Calculations on Hg₆S₄SeTe (Cm) with r2SCAN+rVV10 (remark: doubtful: it includes the strain energy of another functional's geometry) yield a formation energy of -0.21 eV atom⁻¹.
With PET-OMat-S (machine-learned potential), we obtain for In₂Ti₆N (P3̄m1) a formation energy of -0.59 eV atom⁻¹.
Calculations on Hg₃SeTe₂ (C2) with r2SCAN meta-GGA yield a formation energy of -0.18 eV atom⁻¹.
With DFT (PBEsol), we obtain for HfPbS₃ (Pm3̄m) a formation energy of -0.94 eV atom⁻¹.
With r2SCAN meta-GGA, we obtain for Ni₄FeCo₃ (Cm) (remark: doubtful: it includes the strain energy of another functional's geometry) a formation energy of -0.02 eV atom⁻¹.
Calculations on OsSe₄ (C2/m) with PET-OMat-S (machine-learned potential) yield a formation energy of -0.04 eV atom⁻¹.
With BLYP, we obtain for RuCs₂Cl₂Br₄ (I4/mmm) (remark: doubtful: it includes the strain energy of another functional's geometry) a formation energy of -1.33 eV atom⁻¹.
Calculations on PbZrBa₂O₆ (P4/mmm) with SCAN yield a formation energy of -2.80 eV atom⁻¹.
Calculations on PdCoFeV (Pmmm) with PET-OMat-S (machine-learned potential) yield a formation energy of -0.12 eV atom⁻¹.
Calculations on Al₂Ga₂Lu₃N₇ (R3m) with r2SCAN meta-GGA yield a formation energy of -1.19 eV atom⁻¹.
With rSCAN, we obtain for Co₄LaNaO₈ (F4̄3m) (remark: doubtful: it includes the strain energy of another functional's geometry) a formation energy of -1.71 eV atom⁻¹.
With HSE06 hybrid DFT, we obtain for Pb₂PdAgPt₄ (I4/mmm) a formation energy of -0.23 eV atom⁻¹.
Calculations on VFeO₄-IV with r2SCAN meta-GGA yield a formation energy of -2.16 eV atom⁻¹. As measured, VFeO4 (P-1) has a formation enthalpy of -277.72 kcal/mol (298 K).
With SCAN+rVV10, we obtain for C₉H₁₀P₂ (P2₁) (remark: doubtful: it includes the strain energy of another functional's geometry) a formation energy of 0.07 eV atom⁻¹.
Calculations on Pt5PbP (P4/mmm) with r2SCAN meta-GGA yield a formation energy of -0.27 eV atom⁻¹.
With WC, we obtain for SnCd₃Se₃Te (Amm2) a formation energy of -0.44 eV atom⁻¹.